Within DFT (LDA), the neutral F interstitial (F$_{\mathrm{i}}$) in rhombohedral InAlO$_{3}$ (space group R3c) (40-atom simulation cell, with respect to the elemental phases) (remark: doubtful: it includes the strain energy of another functional's geometry) is found to have a defect formation enthalpy ΔH$_{f}$ of 1.29 eV. Within DFT-PBEsol, a neutral N-site vacancy (V$_{\mathrm{N}}$) (next to 4 Hf and 2 Zr) in monoclinic Hf$_{3}$ZrC$_{2}$N$_{2}$ (space group Pm) (32-atom simulation cell, with respect to the elemental phases) is found to have a defect formation enthalpy ΔH$_{f}$ of 3.43 eV. Neutral antisite As on the In sublattice (As$_{\mathrm{In}}$) (site 3 of 4) in monoclinic ordered In$_{0.8}$Al$_{0.2}$As (space group Cm) (30-atom simulation cell, with respect to the elemental phases) was studied in PET-OMat-S (machine-learned potential), where its defect formation enthalpy ΔH$_{f}$ equals 1.38 eV. Within PBEsol+D3, neutral antisite S on the Se sublattice (S$_{\mathrm{Se}}$) (site 1 of 2) in monoclinic selenium monosulfide (space group C2) (in the sulfur-rich limit, using a cell of 24 atoms) (remark: doubtful: it relaxed to a cell whose proportions differ from the given one's by over 8%) is found to have a defect formation enthalpy ΔH$_{f}$ of -0.45 eV. Within DFT-PBEsol, neutral antisite Se on the S sublattice (Se$_{\mathrm{S}}$) in tetragonal ordered HgS$_{0.5}$Se$_{0.5}$ (space group P-4m2) (32-atom simulation cell, with respect to the elemental phases) is found to have a defect formation enthalpy ΔH$_{f}$ of -0.03 eV. Within MACE-MPA-0 (machine-learned potential), neutral antisite Ni on the Fe sublattice (Ni$_{\mathrm{Fe}}$) in orthorhombic FeNiB (space group Ima2) (24-atom simulation cell, with respect to the elemental phases) is found to have a defect formation enthalpy ΔH$_{f}$ of -0.02 eV. A neutral Zr vacancy in Hf3ZrC4 (space group Cmmm) (32-atom cell, from the pure elements) was studied in DFT-PBEsol, where its defect formation enthalpy ΔH$_{f}$ equals 9.62 eV. A neutral Sb-on-Sn antisite in CdSnSb2 (space group P3m1) (36-atom cell, from the pure elements) was studied in WC (remark: doubtful: it includes the strain energy of another functional's geometry), where its defect formation enthalpy ΔH$_{f}$ equals 0.71 eV. A neutral Te interstitial in MoReS3Te (space group P3m1) (24-atom cell, from the pure elements) was studied in SevenNet-0 (machine-learned potential) (remark: doubtful: it includes the strain energy of another functional's geometry), where its defect formation enthalpy ΔH$_{f}$ equals 3.01 eV. Neutral antisite S on the Pt sublattice (S$_{\mathrm{Pt}}$) (site 1 of 3) in trigonal Pt$_{3}$SSe$_{5}$ (space group P3m1) (36-atom simulation cell, with respect to the elemental phases) was studied in PET-OMat-S (machine-learned potential) (remark: doubtful: it includes the strain energy of another functional's geometry), where its defect formation enthalpy ΔH$_{f}$ equals 2.55 eV. A neutral N-site vacancy (V$_{\mathrm{N}}$) in hexagonal tungsten mononitride (space group P6$_{3}$mc) (in the nitrogen-rich limit, using a cell of 36 atoms) was studied in DFT-PBE, where its defect formation enthalpy ΔH$_{f}$ equals 1.33 eV. Within MACE-MPA-0 (machine-learned potential), the neutral Zn self-interstitial (Zn$_{\mathrm{i}}$) in rhombohedral MgZnGe$_{2}$O$_{6}$ (space group R3) (40-atom simulation cell, with respect to the elemental phases) is found to have a defect formation enthalpy ΔH$_{f}$ of 2.76 eV. A neutral Al-site vacancy (V$_{\mathrm{Al}}$) (site 4 of 4) in monoclinic Ga$_{2}$Al$_{4}$PAs$_{5}$ (space group Cm) (36-atom simulation cell, with respect to the elemental phases) was studied in DFT-r2SCAN (remark: doubtful: it includes the strain energy of another functional's geometry), where its defect formation enthalpy ΔH$_{f}$ equals 4.56 eV. Within DFT-PBE, neutral antisite Ge on the Si sublattice (Ge$_{\mathrm{Si}}$) (site 1 of 3) in rhombohedral ordered Ge$_{0.125}$Si$_{0.875}$ (space group R3) (in the silicon-rich limit, using a cell of 32 atoms) is found to have a defect formation enthalpy ΔH$_{f}$ of -1.27 eV. Within rSCAN, a neutral N-site vacancy (V$_{\mathrm{N}}$) (site 8 of 8) in monoclinic Sn$_{2}$GeSi$_{3}$N$_{8}$ (space group Pm) (28-atom simulation cell, with respect to the elemental phases) (remark: doubtful: it includes the strain energy of another functional's geometry) is found to have a defect formation enthalpy ΔH$_{f}$ of 5.44 eV. Within DFT-PBE, a neutral C interstitial in TaMoN2 (space group P-3m1) (32-atom cell, from the pure elements) is found to have a defect formation enthalpy ΔH$_{f}$ of 3.84 eV.